Computed values

| compound | space group | method | result |
|---|---|---|---|
| FrHfCl14 | P1 | HSE06 | calculated band gap 0.07 eV |
| Cl8CsCuSb2 | P-1 | r²SCAN+rVV10 | mean Bader basin volume (Cs) 37.8 Å³; mean Bader basin volume (Cu) 20.3 Å³; mean Bader basin volume (Sb) 21.0 Å³; mean Bader basin volume (Cl) 31.8 Å³ |
| AgBr6Na2Pd | P1 | r²SCAN+rVV10 | net magnetic moment 0.10 μB/atom |
| strontium yttrium oxide | Fd-3m | r2SCAN | bulk modulus 116 GPa |
| Bi2Sc3Se | Fddd | r2SCAN | mean Bader basin volume (Sc) 12.5 Å³; mean Bader basin volume (Bi) 39.6 Å³; mean Bader basin volume (Se) 32.2 Å³ |
| Y6UO12 | R-3 | r2SCAN | field gradient Vzz (Y) -10.6 ×10²¹ V/m²; field gradient's asymmetry (Y) 0.35; field gradient Vzz (U) 58.6 ×10²¹ V/m²; field gradient's asymmetry (U) 0.00 |
| La2Ni8P | Amm2 | r2SCAN | nearest neighbours (Ni–P) 2.21 Å; nearest neighbours (Ni–Ni) 2.42 Å; nearest neighbours (La–Ni) 2.82 Å |
| NiPd4Pt | C2/m | r2SCAN | net magnetic moment 0.47 μB/atom |
| BiMg5Sn4 | P4/mmm | r2SCAN | wavelength (dip in reflectance) 450 nm; reflectance (dip in reflectance) 67 % |
| K2Ru(SO4)2·6H2O | P2_1/c | HSE06 | calculated least direct gap 4.15 eV; calculated band gap with spin-orbit coupling 4.08 eV |
| TiMoS3 | P21/m | r2SCAN | volume 17.0 Å³/atom |
| BaCaLaO6Sb | P-1 | r2SCAN | electrons per atom (filled shells, Ba 5p) 5.9; band centre from the valence band top (filled shells, Ba 5p) -10.28 eV; electrons per atom (filled shells, La 5d) 1.3; band centre from the valence band top (filled shells, La 5d) -2.19 eV; electrons per atom (filled shells, La 4f) 0.3; band centre from the valence band top (filled shells, La 4f) -1.17 eV |
| Ni2SeTe | Cm | r2SCAN | states at the Fermi level 0.61 per eV per atom |
| LaPd9Sr2 | P6_3/mmc | r2SCAN | nearest neighbours (Pd–Pd) 2.70 Å; nearest neighbours (La–Pd) 3.13 Å; nearest neighbours (Sr–Pd) 3.13 Å |
| MnPd4Sn | C2/m | r2SCAN | net magnetic moment 0.00 μB/atom |
| Cl3NNd2 | Pbcn | r2SCAN | mean electron effective mass 0.98 m_e |
| Li2PtH2 | Immm | HSE06 | calculated band gap with spin-orbit coupling 0.00 eV |
| LiBaH3 | Pm-3m | r2SCAN | mean Bader charge (Li) 0.87 e; mean Bader charge (Ba) 1.40 e; mean Bader charge (H) -0.76 e |
| Sm2CoGe2 | C2/m | r2SCAN | electrons per atom (filled shells, Ge 4p) 3.0; band centre from the Fermi level (filled shells, Ge 4p) -2.58 eV |
| KVS3 | P21/m | r²SCAN+rVV10 | states at the Fermi level per eV per atom of its element (V 3d) 0.12; states at the Fermi level per eV per atom of its element (S 3p) 0.057 |
| AlRh2Zr | Fm-3m | r2SCAN | calculated band gap 0.00 eV |
| O5RuSr2Zn | Cmc2_1 | r2SCAN | volume 13.1 Å³/atom |
| GeNiZn | I4/mmm | r2SCAN | electrons per atom (filled shells, Ni 3d) 9.0; band centre from the Fermi level (filled shells, Ni 3d) -2.27 eV; electrons per atom (filled shells, Zn 3d) 10; band centre from the Fermi level (filled shells, Zn 3d) -7.43 eV; electrons per atom (filled shells, Ge 4s) 1.5; band centre from the Fermi level (filled shells, Ge 4s) -8.91 eV |
| thallium fluoroberyllate | Pnma | HSE06 | calculated least direct gap 5.51 eV; calculated band gap with spin-orbit coupling 5.14 eV; calculated least direct gap with spin-orbit coupling 5.23 eV |